compound	space group	system	functional	largest Ru–ligand distance in the first coordination shell [Å]	mean lateral strain ε_lat [%]
Sr3TiRu2O9	Cmmm, #65	uniaxial strain ε = +1.5% along [100]	PBE	1.998	-0.450